Simulation summary

MnP-type ruthenium monophosphide was studied in r²SCAN+rVV10, where its −ΔE_rxn for O2 uptake equals 5.19 eV per molecule and its first-step gravimetric O2 capacity equals 10.1 %.

Within r²SCAN+rVV10, Mo5S16 (P1) (remark: the crystal is unstable) is found to have a −ΔE_rxn for O2 uptake of 3.75 eV per molecule.